Calculations on a (010) film of Ga2Se3 (about 12 Å thick, with S for the outermost Se) with PBE yield a calculated Eg of 1.3 eV. Calculations on tetragonal Hf₂TiZrO₈ (P4̄2m, tetragonal) with GW (G₀W₀@PBE) yield a calculated Eg of 5.4 eV. With PBE0@PBE, we obtain for a (101̄0)-oriented surface of hexagonal InAlO₃ (P6₃/mmc, hexagonal) (8.5 Å thick film) a calculated Eg of 3.8 eV. Calculations on ferroelectric LiNbO₃ with r²SCANh yield a calculated Eg of 4.7 eV. As measured, it has a band gap of 4.19 eV (ultraviolet reflectivity).